Simulation summary

Compound  Space group  Case  Method  Remark  Principal ¹⁷O hyperfine value (smallest in size) [MHz]  Principal ¹⁷O hyperfine value (middle in size) [MHz]  Principal ¹⁷O hyperfine value (largest in size) [MHz]  Core-polarization part of the isotropic ¹⁷O hyperfine coupling [MHz]
monoclinic HfO₂  P2₁/c, monoclinic  Sn replacing Hf complexed with C replacing O (SnHf–CO), charge -1, spin 1/2, on the O site with 4 Hf at a mean 2.20 Å, about C1 symmetry, nucleus: O with 3 Hf at 2.08 to 2.14 Å, 2.68 Å from the atom with the most spin  hybrid DFT (HSE06)  this charge is never the stable one  -6.51  -7.00  -28.5  5.71